Calculated properties

Rh diffusing along the (10-11)[1-210] STGB of hcp Ru by GGA-PBEsol (remark: the same calculation in r2SCAN missed its lab check) → E(substitutional Rh) − E(most stable Rh state there) 0.00 eV, energy of the Rh_Ru–V_Ru pair relative to the most stable Rh state there 2.03 eV